Relaxed structures from a DFT study of the etch step *ZnF2 + HCl(g) → *ZnF2-Cl + H (on 1 O), where Cl is shared with Zn (HCl splitting its H-Cl bond) on fluorinated wurtzite ZnO(10-10), with 11.9 F per nm²

They can include metastable forms, forms that only their symmetry keeps from distorting, and reference structures, such as a clean host or a free molecule. Many lattices were held, and may come from another functional. Learned potentials proposed many of the starting structures, and made any amorphous part.

A slab (1 Cl, 32 F, 1 H, 48 O and 64 Zn atoms), relaxed in r2SCAN+rVV10 with the first 72 atoms held:
146
Lattice="12.9027 0 0 0 10.3924 0 0 0 27.5" pbc="T T F"
F 0.228 5.084 6
F 6.679 5.086 6.001
F 0.231 10.291 6
F 6.679 10.28 6.001
F 3.348 4.795 6.56
F 9.8 4.792 6.567
F 3.35 9.99 6.565
F 9.803 9.985 6.575
Zn 5.143 0.086 7.165
Zn 11.598 0.092 7.163
Zn 5.142 5.278 7.165
Zn 11.596 5.282 7.165
Zn 1.609 5.006 7.352
Zn 8.059 5.004 7.354
Zn 1.609 10.204 7.354
Zn 8.057 10.197 7.355
O 4.894 1.881 7.752
O 11.345 1.885 7.753
O 4.891 7.072 7.755
O 11.343 7.074 7.755
F 1.657 1.815 7.924
F 8.106 1.809 7.923
F 1.655 7.01 7.924
F 8.105 7.008 7.924
Zn 6.365 2.623 8.646
Zn 12.816 2.628 8.646
O 0.067 4.546 8.565
O 6.515 4.541 8.564
Zn 6.362 7.818 8.645
Zn 12.815 7.821 8.645
O 0.065 9.74 8.562
O 6.511 9.736 8.564
Zn 3.394 2.386 8.68
Zn 9.843 2.387 8.68
Zn 3.392 7.582 8.68
Zn 9.842 7.583 8.68
F 2.96 4.326 8.984
F 9.396 4.321 8.989
F 2.952 9.521 8.988
F 9.393 9.515 8.994
Zn 0.012 5.168 10.414
Zn 6.463 5.165 10.413
Zn 0.011 10.362 10.412
Zn 6.462 10.361 10.413
O 0.014 1.943 10.505
O 6.466 1.941 10.506
O 0.015 7.141 10.506
O 6.466 7.138 10.506
O 3.229 1.921 10.573
O 9.68 1.92 10.573
O 3.228 7.118 10.574
O 9.68 7.115 10.574
Zn 3.212 5.186 10.766
Zn 9.664 5.185 10.766
Zn 3.213 10.382 10.767
Zn 9.664 10.382 10.767
Zn 1.595 2.583 11.441
Zn 4.875 2.57 11.447
Zn 8.046 2.583 11.441
Zn 11.327 2.569 11.447
Zn 1.595 7.781 11.441
Zn 4.876 7.765 11.447
Zn 8.047 7.78 11.441
Zn 11.326 7.766 11.447
O 1.552 4.545 11.519
O 4.884 4.542 11.481
O 8.002 4.544 11.52
O 11.336 4.541 11.481
O 1.551 9.742 11.519
O 4.884 9.737 11.481
O 8.002 9.741 11.52
O 11.336 9.738 11.481
O 1.633 1.933 13.299
O 4.948 1.95 13.311
O 8.062 1.964 13.33
Zn 4.92 5.189 13.331
O 1.56 7.148 13.309
O 11.343 7.135 13.338
O 4.901 7.166 13.345
O 8.01 7.151 13.318
Zn 11.382 10.373 13.347
Zn 8.015 0.002 13.375
O 11.383 1.952 13.352
Zn 1.559 5.178 13.385
Zn 8.028 5.181 13.378
Zn 11.342 5.158 13.351
Zn 1.553 10.365 13.401
Zn 4.899 10.374 13.363
Zn 9.674 7.805 14.033
Zn 9.714 2.544 14.142
Zn 3.27 2.588 14.08
Zn 3.22 7.806 14.063
O 3.251 4.539 14.156
O 3.229 9.745 14.246
O 9.704 9.747 14.227
O 9.685 4.507 14.252
O 12.883 4.511 14.334
O 6.464 4.556 14.335
Zn 0.094 2.54 14.416
Zn 6.488 2.579 14.414
Zn 0.026 7.736 14.428
Zn 6.47 7.787 14.43
O 12.889 9.713 14.388
O 6.47 9.757 14.36
F 3.02 6.969 15.849
F 3.619 1.791 15.861
F 9.477 7.04 15.865
F 9.64 1.753 15.993
Zn 3.438 5.014 16.044
Zn 9.775 5.019 16.096
Zn 9.825 10.182 16.102
Zn 6.365 0.053 16.228
O 0.401 1.869 16.17
O 6.581 1.963 16.249
Zn 12.849 5.083 16.211
Zn 6.279 5.255 16.181
O 0.09 7.042 16.234
Zn 3.382 10.202 16.153
Zn 12.86 0.046 16.251
O 6.483 7.17 16.279
F 1.722 4.374 16.659
F 8.042 4.572 16.905
F 1.669 9.536 16.905
F 8.143 9.615 16.942
O 4.849 4.454 17.074
O 11.331 9.438 17.057
O 4.885 9.705 17.111
O 11.226 4.978 17.259
Zn 4.863 2.596 17.541
Zn 1.55 7.557 17.501
Zn 7.992 7.598 17.502
Zn 7.819 2.595 17.595
Zn 11.486 7.203 17.597
Zn 1.294 2.532 17.74
Zn 5.076 7.907 17.696
H 11.334 9.843 17.95
F 3.076 2.171 18.309
F 3.286 7.398 18.304
F 9.701 7.387 18.347
Zn 11.36 3.335 18.353
F 9.452 2.883 18.49
F 0.311 3.922 18.701
F 6.327 2.419 18.819
F 0.082 7.582 18.791
F 6.61 7.684 18.861
Cl 12.141 1.263 18.981

A slab (1 Cl, 32 F, 1 H, 48 O and 64 Zn atoms), relaxed in r2SCAN+rVV10 with the first 72 atoms held:
146
Lattice="12.9027 0 0 0 10.3924 0 0 0 27.5" pbc="T T F"
F 0.228 5.084 6
F 6.679 5.086 6.001
F 0.231 10.291 6
F 6.679 10.28 6.001
F 3.348 4.795 6.56
F 9.8 4.792 6.567
F 3.35 9.99 6.565
F 9.803 9.985 6.575
Zn 5.143 0.086 7.165
Zn 11.598 0.092 7.163
Zn 5.142 5.278 7.165
Zn 11.596 5.282 7.165
Zn 1.609 5.006 7.352
Zn 8.059 5.004 7.354
Zn 1.609 10.204 7.354
Zn 8.057 10.197 7.355
O 4.894 1.881 7.752
O 11.345 1.885 7.753
O 4.891 7.072 7.755
O 11.343 7.074 7.755
F 1.657 1.815 7.924
F 8.106 1.809 7.923
F 1.655 7.01 7.924
F 8.105 7.008 7.924
Zn 6.365 2.623 8.646
Zn 12.816 2.628 8.646
O 0.067 4.546 8.565
O 6.515 4.541 8.564
Zn 6.362 7.818 8.645
Zn 12.815 7.821 8.645
O 0.065 9.74 8.562
O 6.511 9.736 8.564
Zn 3.394 2.386 8.68
Zn 9.843 2.387 8.68
Zn 3.392 7.582 8.68
Zn 9.842 7.583 8.68
F 2.96 4.326 8.984
F 9.396 4.321 8.989
F 2.952 9.521 8.988
F 9.393 9.515 8.994
Zn 0.012 5.168 10.414
Zn 6.463 5.165 10.413
Zn 0.011 10.362 10.412
Zn 6.462 10.361 10.413
O 0.014 1.943 10.505
O 6.466 1.941 10.506
O 0.015 7.141 10.506
O 6.466 7.138 10.506
O 3.229 1.921 10.573
O 9.68 1.92 10.573
O 3.228 7.118 10.574
O 9.68 7.115 10.574
Zn 3.212 5.186 10.766
Zn 9.664 5.185 10.766
Zn 3.213 10.382 10.767
Zn 9.664 10.382 10.767
Zn 1.595 2.583 11.441
Zn 4.875 2.57 11.447
Zn 8.046 2.583 11.441
Zn 11.327 2.569 11.447
Zn 1.595 7.781 11.441
Zn 4.876 7.765 11.447
Zn 8.047 7.78 11.441
Zn 11.326 7.766 11.447
O 1.552 4.545 11.519
O 4.884 4.542 11.481
O 8.002 4.544 11.52
O 11.336 4.541 11.481
O 1.551 9.742 11.519
O 4.884 9.737 11.481
O 8.002 9.741 11.52
O 11.336 9.738 11.481
O 4.929 1.949 13.311
O 1.623 1.955 13.303
O 8.047 1.979 13.324
Zn 4.88 5.182 13.346
O 1.587 7.125 13.291
O 8.02 7.144 13.324
O 4.888 7.153 13.325
Zn 8.017 0.012 13.378
O 11.354 1.967 13.363
Zn 11.34 5.139 13.353
Zn 1.546 5.165 13.382
Zn 8.019 5.174 13.382
O 11.331 7.12 13.36
Zn 1.576 10.386 13.389
Zn 4.899 10.371 13.359
Zn 11.356 10.38 13.352
Zn 3.264 2.589 14.086
Zn 3.219 7.799 14.079
Zn 9.67 7.821 14.064
Zn 9.69 2.544 14.176
O 3.216 4.539 14.221
O 3.234 9.742 14.246
O 9.684 9.753 14.215
O 9.685 4.52 14.295
O 12.882 4.464 14.347
O 6.444 4.556 14.329
O 0.002 9.75 14.326
Zn 0.07 2.478 14.445
Zn 6.473 2.579 14.4
Zn 0.044 7.801 14.357
Zn 6.45 7.785 14.392
O 6.466 9.757 14.355
F 3.564 1.817 15.883
F 3.232 6.995 15.892
F 9.456 1.665 15.963
F 9.326 7.147 15.965
Zn 3.376 4.992 16.11
Zn 9.784 5.129 16.102
Zn 12.86 5.221 16.122
O 0.34 7.114 16.125
Zn 9.873 10.111 16.146
Zn 3.374 10.219 16.144
Zn 6.353 0.071 16.214
O 0.408 1.742 16.176
O 6.545 1.988 16.242
Zn 6.244 5.235 16.178
O 6.39 7.159 16.233
Zn 12.78 10.326 16.282
F 1.634 4.471 16.904
F 8.055 4.625 16.891
F 8.108 9.618 16.947
O 11.335 9.316 16.958
F 1.699 9.579 16.969
O 4.824 4.455 17.105
O 4.878 9.735 17.118
O 11.267 5.414 17.215
Zn 11.637 7.482 17.426
Zn 7.882 7.652 17.425
Zn 7.927 2.588 17.493
Zn 1.654 7.59 17.498
Zn 1.339 2.529 17.61
Zn 4.932 2.604 17.569
Zn 5.037 7.907 17.634
F 9.646 2.943 18.248
F 3.08 2.279 18.325
F 3.324 7.386 18.385
F 9.559 7.344 18.574
F 12.769 3.212 18.728
Zn 11.114 4.169 18.749
F 6.474 2.46 18.784
F 0.174 7.433 18.759
F 6.582 7.681 18.832
H 9.755 6.585 19.332
Cl 10.227 5.418 20.369

A slab (1 Cl, 32 F, 1 H, 48 O and 64 Zn atoms), relaxed in r2SCAN+rVV10 with the first 72 atoms held:
146
Lattice="12.9027 0 0 0 10.3924 0 0 0 27.5" pbc="T T F"
F 0.228 5.084 6
F 6.679 5.086 6.001
F 0.231 10.291 6
F 6.679 10.28 6.001
F 3.348 4.795 6.56
F 9.8 4.792 6.567
F 3.35 9.99 6.565
F 9.803 9.985 6.575
Zn 5.143 0.086 7.165
Zn 11.598 0.092 7.163
Zn 5.142 5.278 7.165
Zn 11.596 5.282 7.165
Zn 1.609 5.006 7.352
Zn 8.059 5.004 7.354
Zn 1.609 10.204 7.354
Zn 8.057 10.197 7.355
O 4.894 1.881 7.752
O 11.345 1.885 7.753
O 4.891 7.072 7.755
O 11.343 7.074 7.755
F 1.657 1.815 7.924
F 8.106 1.809 7.923
F 1.655 7.01 7.924
F 8.105 7.008 7.924
Zn 6.365 2.623 8.646
Zn 12.816 2.628 8.646
O 0.067 4.546 8.565
O 6.515 4.541 8.564
Zn 6.362 7.818 8.645
Zn 12.815 7.821 8.645
O 0.065 9.74 8.562
O 6.511 9.736 8.564
Zn 3.394 2.386 8.68
Zn 9.843 2.387 8.68
Zn 3.392 7.582 8.68
Zn 9.842 7.583 8.68
F 2.96 4.326 8.984
F 9.396 4.321 8.989
F 2.952 9.521 8.988
F 9.393 9.515 8.994
Zn 0.012 5.168 10.414
Zn 6.463 5.165 10.413
Zn 0.011 10.362 10.412
Zn 6.462 10.361 10.413
O 0.014 1.943 10.505
O 6.466 1.941 10.506
O 0.015 7.141 10.506
O 6.466 7.138 10.506
O 3.229 1.921 10.573
O 9.68 1.92 10.573
O 3.228 7.118 10.574
O 9.68 7.115 10.574
Zn 3.212 5.186 10.766
Zn 9.664 5.185 10.766
Zn 3.213 10.382 10.767
Zn 9.664 10.382 10.767
Zn 1.595 2.583 11.441
Zn 4.875 2.57 11.447
Zn 8.046 2.583 11.441
Zn 11.327 2.569 11.447
Zn 1.595 7.781 11.441
Zn 4.876 7.765 11.447
Zn 8.047 7.78 11.441
Zn 11.326 7.766 11.447
O 1.552 4.545 11.519
O 4.884 4.542 11.481
O 8.002 4.544 11.52
O 11.336 4.541 11.481
O 1.551 9.742 11.519
O 4.884 9.737 11.481
O 8.002 9.741 11.52
O 11.336 9.738 11.481
O 1.557 1.952 13.317
O 4.908 1.951 13.347
O 8.014 1.96 13.314
O 4.907 7.146 13.345
O 11.359 7.142 13.343
O 1.56 7.151 13.312
O 8.009 7.154 13.31
Zn 4.926 10.367 13.35
O 11.357 1.954 13.352
Zn 1.579 5.184 13.381
Zn 4.919 5.17 13.352
Zn 8.028 5.189 13.376
Zn 11.373 5.163 13.354
Zn 1.579 10.377 13.386
Zn 8.03 10.386 13.378
Zn 11.373 10.37 13.354
Zn 9.681 7.79 14.043
Zn 3.226 2.582 14.058
Zn 9.679 2.594 14.065
Zn 3.226 7.785 14.057
O 3.249 4.523 14.208
O 9.693 4.536 14.212
O 3.256 9.727 14.204
O 9.696 9.73 14.206
O 0.023 4.515 14.336
Zn 6.48 2.575 14.433
O 6.472 4.548 14.351
Zn 0.027 7.784 14.427
Zn 6.479 7.764 14.435
O 6.475 9.739 14.35
O 0.016 9.758 14.362
Zn 0.029 2.543 14.456
F 2.967 1.722 15.85
F 3.002 6.912 15.839
F 9.408 6.955 15.836
F 9.453 1.725 15.855
Zn 3.431 4.959 16.104
Zn 9.84 5.011 16.104
Zn 9.873 10.15 16.104
Zn 3.436 10.159 16.102
Zn 6.384 0.024 16.212
Zn 6.369 5.226 16.216
Zn 12.821 5.222 16.181
O 0.076 1.92 16.33
O 6.545 1.943 16.279
O 0.083 7.131 16.258
O 6.527 7.146 16.288
Zn 12.843 10.377 16.268
F 1.705 9.493 16.774
F 1.682 4.403 16.856
F 8.125 4.408 16.899
F 8.136 9.603 16.902
O 4.897 4.464 17.092
O 11.326 4.503 17.054
O 11.332 9.617 17.078
O 4.901 9.693 17.106
Zn 1.64 2.418 17.478
Zn 8.095 2.404 17.48
Zn 1.641 7.543 17.465
Zn 8.082 7.602 17.493
Zn 11.59 2.715 17.633
Zn 5.165 2.671 17.68
Zn 11.615 7.836 17.694
Zn 5.156 7.893 17.688
F 3.362 2.207 18.289
F 9.834 2.197 18.291
F 9.815 7.334 18.281
F 3.374 7.366 18.28
F 6.713 2.492 18.837
F 0.248 2.798 18.847
F 0.253 7.514 18.828
F 6.701 7.712 18.847
Cl 0.747 0.024 19.594
H 0.483 1.3 19.65

A slab (1 Cl, 32 F, 1 H, 48 O and 64 Zn atoms), relaxed in r2SCAN+rVV10 with the first 72 atoms held:
146
Lattice="12.9027 0 0 0 10.3924 0 0 0 27.5" pbc="T T F"
F 0.228 5.084 6
F 6.679 5.086 6.001
F 0.231 10.291 6
F 6.679 10.28 6.001
F 3.348 4.795 6.56
F 9.8 4.792 6.567
F 3.35 9.99 6.565
F 9.803 9.985 6.575
Zn 5.143 0.086 7.165
Zn 11.598 0.092 7.163
Zn 5.142 5.278 7.165
Zn 11.596 5.282 7.165
Zn 1.609 5.006 7.352
Zn 8.059 5.004 7.354
Zn 1.609 10.204 7.354
Zn 8.057 10.197 7.355
O 4.894 1.881 7.752
O 11.345 1.885 7.753
O 4.891 7.072 7.755
O 11.343 7.074 7.755
F 1.657 1.815 7.924
F 8.106 1.809 7.923
F 1.655 7.01 7.924
F 8.105 7.008 7.924
Zn 6.365 2.623 8.646
Zn 12.816 2.628 8.646
O 0.067 4.546 8.565
O 6.515 4.541 8.564
Zn 6.362 7.818 8.645
Zn 12.815 7.821 8.645
O 0.065 9.74 8.562
O 6.511 9.736 8.564
Zn 3.394 2.386 8.68
Zn 9.843 2.387 8.68
Zn 3.392 7.582 8.68
Zn 9.842 7.583 8.68
F 2.96 4.326 8.984
F 9.396 4.321 8.989
F 2.952 9.521 8.988
F 9.393 9.515 8.994
Zn 0.012 5.168 10.414
Zn 6.463 5.165 10.413
Zn 0.011 10.362 10.412
Zn 6.462 10.361 10.413
O 0.014 1.943 10.505
O 6.466 1.941 10.506
O 0.015 7.141 10.506
O 6.466 7.138 10.506
O 3.229 1.921 10.573
O 9.68 1.92 10.573
O 3.228 7.118 10.574
O 9.68 7.115 10.574
Zn 3.212 5.186 10.766
Zn 9.664 5.185 10.766
Zn 3.213 10.382 10.767
Zn 9.664 10.382 10.767
Zn 1.595 2.583 11.441
Zn 4.875 2.57 11.447
Zn 8.046 2.583 11.441
Zn 11.327 2.569 11.447
Zn 1.595 7.781 11.441
Zn 4.876 7.765 11.447
Zn 8.047 7.78 11.441
Zn 11.326 7.766 11.447
O 1.552 4.545 11.519
O 4.884 4.542 11.481
O 8.002 4.544 11.52
O 11.336 4.541 11.481
O 1.551 9.742 11.519
O 4.884 9.737 11.481
O 8.002 9.741 11.52
O 11.336 9.738 11.481
O 1.624 1.948 13.295
O 4.926 1.948 13.317
O 8.042 1.965 13.325
O 1.555 7.148 13.309
O 4.894 7.144 13.346
O 11.34 7.144 13.345
O 8.016 7.153 13.314
O 11.37 1.962 13.363
Zn 1.574 5.185 13.377
Zn 4.9 5.165 13.354
Zn 8.029 5.186 13.379
Zn 11.356 5.169 13.35
Zn 1.569 10.381 13.39
Zn 4.907 10.37 13.355
Zn 8.018 10.391 13.377
Zn 11.372 10.373 13.354
Zn 3.258 2.575 14.095
Zn 9.696 2.569 14.122
Zn 3.217 7.798 14.053
Zn 9.674 7.822 14.053
O 3.229 4.527 14.226
O 9.692 4.524 14.238
O 3.24 9.735 14.233
O 9.69 9.763 14.229
O 0.006 4.53 14.344
O 6.465 4.549 14.344
O 0.008 9.735 14.345
O 6.465 9.733 14.344
Zn 0.079 2.555 14.411
Zn 6.475 2.573 14.404
Zn 0.021 7.775 14.425
Zn 6.472 7.761 14.425
F 2.968 6.95 15.842
F 9.419 6.979 15.847
F 3.49 1.781 15.899
F 9.442 1.786 15.971
O 0.455 1.854 16.143
Zn 3.37 4.997 16.117
Zn 9.818 5.015 16.103
Zn 3.396 10.162 16.136
Zn 9.869 10.204 16.128
Zn 6.349 0.006 16.206
Zn 12.823 0.054 16.237
O 6.498 1.931 16.239
Zn 6.317 5.226 16.202
Zn 12.807 5.19 16.184
O 0.068 7.116 16.255
O 6.515 7.143 16.279
F 8.094 4.461 16.926
F 1.688 9.547 16.916
F 8.127 9.618 16.901
F 1.642 4.493 16.978
O 4.846 4.471 17.078
O 11.351 9.64 17.062
O 4.883 9.666 17.119
O 11.284 4.658 17.168
Zn 7.927 2.455 17.467
Zn 1.61 7.561 17.476
Zn 8.064 7.615 17.472
Zn 1.526 2.47 17.553
Zn 4.989 2.621 17.553
Zn 11.589 7.826 17.618
Zn 5.137 7.866 17.683
F 3.35 7.338 18.289
F 9.794 7.379 18.292
F 3.211 2.264 18.372
Zn 11.274 3.298 18.443
F 9.538 2.428 18.526
F 6.504 2.487 18.803
F 0.205 7.588 18.829
F 6.689 7.674 18.847
F 0.08 2.636 18.891
H 9.511 3.705 20.547
Cl 10.666 4.263 20.664

A slab (1 Cl, 32 F, 1 H, 48 O and 64 Zn atoms), relaxed in r2SCAN+rVV10 with the first 72 atoms held:
146
Lattice="12.9027 0 0 0 10.3924 0 0 0 27.5" pbc="T T F"
F 0.228 5.084 6
F 6.679 5.086 6.001
F 0.231 10.291 6
F 6.679 10.28 6.001
F 3.348 4.795 6.56
F 9.8 4.792 6.567
F 3.35 9.99 6.565
F 9.803 9.985 6.575
Zn 5.143 0.086 7.165
Zn 11.598 0.092 7.163
Zn 5.142 5.278 7.165
Zn 11.596 5.282 7.165
Zn 1.609 5.006 7.352
Zn 8.059 5.004 7.354
Zn 1.609 10.204 7.354
Zn 8.057 10.197 7.355
O 4.894 1.881 7.752
O 11.345 1.885 7.753
O 4.891 7.072 7.755
O 11.343 7.074 7.755
F 1.657 1.815 7.924
F 8.106 1.809 7.923
F 1.655 7.01 7.924
F 8.105 7.008 7.924
Zn 6.365 2.623 8.646
Zn 12.816 2.628 8.646
O 0.067 4.546 8.565
O 6.515 4.541 8.564
Zn 6.362 7.818 8.645
Zn 12.815 7.821 8.645
O 0.065 9.74 8.562
O 6.511 9.736 8.564
Zn 3.394 2.386 8.68
Zn 9.843 2.387 8.68
Zn 3.392 7.582 8.68
Zn 9.842 7.583 8.68
F 2.96 4.326 8.984
F 9.396 4.321 8.989
F 2.952 9.521 8.988
F 9.393 9.515 8.994
Zn 0.012 5.168 10.414
Zn 6.463 5.165 10.413
Zn 0.011 10.362 10.412
Zn 6.462 10.361 10.413
O 0.014 1.943 10.505
O 6.466 1.941 10.506
O 0.015 7.141 10.506
O 6.466 7.138 10.506
O 3.229 1.921 10.573
O 9.68 1.92 10.573
O 3.228 7.118 10.574
O 9.68 7.115 10.574
Zn 3.212 5.186 10.766
Zn 9.664 5.185 10.766
Zn 3.213 10.382 10.767
Zn 9.664 10.382 10.767
Zn 1.595 2.583 11.441
Zn 4.875 2.57 11.447
Zn 8.046 2.583 11.441
Zn 11.327 2.569 11.447
Zn 1.595 7.781 11.441
Zn 4.876 7.765 11.447
Zn 8.047 7.78 11.441
Zn 11.326 7.766 11.447
O 1.552 4.545 11.519
O 4.884 4.542 11.481
O 8.002 4.544 11.52
O 11.336 4.541 11.481
O 1.551 9.742 11.519
O 4.884 9.737 11.481
O 8.002 9.741 11.52
O 11.336 9.738 11.481
O 1.556 1.959 13.317
O 4.901 1.95 13.345
O 8.006 1.956 13.307
O 11.359 1.953 13.35
Zn 11.374 5.172 13.35
O 4.908 7.143 13.344
O 11.359 7.15 13.349
O 1.562 7.154 13.312
O 8.016 7.156 13.314
Zn 1.586 5.188 13.376
Zn 4.92 5.165 13.354
Zn 8.024 5.191 13.374
Zn 1.579 10.386 13.383
Zn 4.917 10.366 13.355
Zn 8.03 10.383 13.38
Zn 11.372 10.368 13.355
Zn 9.676 2.59 14.046
Zn 3.223 2.589 14.063
Zn 3.23 7.786 14.057
Zn 9.682 7.798 14.058
O 3.249 4.532 14.222
O 9.694 4.534 14.201
O 3.246 9.726 14.218
O 9.698 9.736 14.216
O 0.026 4.531 14.327
O 6.474 4.536 14.349
Zn 6.477 2.56 14.434
Zn 0.032 7.783 14.429
Zn 6.479 7.767 14.431
O 6.472 9.74 14.351
O 0.02 9.755 14.362
Zn 0.026 2.558 14.463
F 2.991 1.726 15.849
F 9.374 1.733 15.823
F 2.997 6.937 15.849
F 9.433 6.946 15.854
Zn 3.424 4.983 16.117
Zn 9.857 4.971 16.087
Zn 3.414 10.16 16.119
Zn 9.863 10.203 16.116
Zn 6.371 0.017 16.218
Zn 12.806 0.051 16.234
Zn 6.373 5.211 16.209
Zn 12.857 5.215 16.174
O 6.52 1.939 16.287
O 0.075 1.963 16.321
O 0.108 7.132 16.267
O 6.539 7.129 16.275
F 1.69 4.408 16.9
F 8.139 4.409 16.906
F 1.672 9.605 16.902
F 8.138 9.581 16.901
O 11.351 4.517 17.049
O 4.894 4.485 17.103
O 11.329 9.621 17.06
O 4.892 9.654 17.089
Zn 1.63 2.401 17.49
Zn 8.079 2.402 17.488
Zn 1.64 7.602 17.491
Zn 8.104 7.584 17.471
Zn 11.616 7.837 17.635
Zn 5.152 2.685 17.682
Zn 5.168 7.859 17.676
Zn 11.605 2.815 17.851
F 9.823 2.106 18.244
F 3.365 2.184 18.287
F 9.848 7.226 18.3
F 3.375 7.371 18.287
F 6.701 2.512 18.842
F 0.236 7.668 18.831
F 6.73 7.686 18.83
F 0.283 2.506 18.895
H 10.372 5.555 19.435
Cl 10.752 4.569 20.174
